DFT results

Zn2BaAsSb (P4/nmm, #129) was studied in DFT-r2SCAN, where its mean density of states in a window of roughly ±0.2 eV centred on EF equals 0.231 states/eV per atom.
A (110) slab of AuZr2B2 (Cmmm, #65) (12.2 Å thin film) was studied in optB88-vdW, where its mean density of states in a window of roughly ±0.2 eV centred on EF equals 0.501 states/eV per atom.
Ge5Si3C2 (Imm2, #44) was studied in OFR2, where its mean density of states in a window of roughly ±0.2 eV centred on EF equals 0.095 states/eV per atom.
Within HISS, a (010) slab of Sn2AuCu2Ag (Cmcm, #63) (6.3 Å thin film) is found to have a mean density of states in a window of roughly ±0.2 eV centred on EF of 0.249 states/eV per atom.
Within r²SCAN+rVV10, GaCuMn (P-62m, #189) is found to have a mean density of states in a window of roughly ±0.2 eV centred on EF of 0.467 states/eV per atom, a spin polarisation of the electronic states near the Fermi level of -35.93 % and a largest local magnetic moment (spin contribution) of 3.776 μ_B.
A (111) slab of OsCs2Cl6 (Fm-3m, #225) (11.7 Å thin film) was studied in TASK, where its mean density of states in a window of roughly ±0.2 eV centred on EF equals 0.588 states/eV per atom, its spin polarisation of the electronic states near the Fermi level equals -100 % and its largest local magnetic moment (spin contribution) equals 1.661 μ_B.
A (110) slab of AlZn (P4/mmm, #123) (7.9 Å thin film) was studied in DFT-r2SCAN (remark: doubtful), where its mean density of states in a window of roughly ±0.2 eV centred on EF equals 0.313 states/eV per atom.
The (10-10) surface of AgAl5 (P-3m1) (12.4 Å film) was studied in mBEEF, where its mean density of states in a window of roughly ±0.2 eV centred on EF equals 0.355 states/eV per atom.
A (101) slab of Nb9Ta (P4/mmm, #123) (6.4 Å thin film) was studied in DFT-PBEsol, where its mean density of states in a window of roughly ±0.2 eV centred on EF equals 1.295 states/eV per atom.
The (110) surface of NiAuSn6 (C2/m) (9.9 Å film) was studied in DFT-PBEsol, where its mean density of states in a window of roughly ±0.2 eV centred on EF equals 0.516 states/eV per atom.
Within DFT-HSE06, a (110) slab of AuV8 (I4/mmm, #139) (12.5 Å thin film) is found to have a mean density of states in a window of roughly ±0.2 eV centred on EF of 0.783 states/eV per atom.
A (010) slab of ZrY5N6 (C2/m, #12) (15.3 Å thin film) was studied in r²SCAN+SOC, where its mean density of states in a window of roughly ±0.2 eV centred on EF equals 0.229 states/eV per atom.
Within HSEsol, the (100) surface of Ti2RuCoSi2 (Pmn21) (3.8 Å film) is found to have a mean density of states in a window of roughly ±0.2 eV centred on EF of 0.552 states/eV per atom.
A (100) slab of InPd3 (Pmmn, #59) (6.9 Å thin film) was studied in DFT-r2SCAN, where its mean density of states in a window of roughly ±0.2 eV centred on EF equals 0.425 states/eV per atom.
A (001) slab of Pd5CoFe6 (Immm, #71) (11.2 Å thin film) was studied in DFT-r2SCAN, where its mean density of states in a window of roughly ±0.2 eV centred on EF equals 0.747 states/eV per atom, its spin polarisation of the electronic states near the Fermi level equals -63.70 % and its largest local magnetic moment (spin contribution) equals 3.325 μ_B.
The (110) surface of Hf2NbCN2 (I4mm) (9.0 Å film) was studied in r²SCAN+D3(BJ)-ATM+SOC, where its mean density of states in a window of roughly ±0.2 eV centred on EF equals 0.314 states/eV per atom.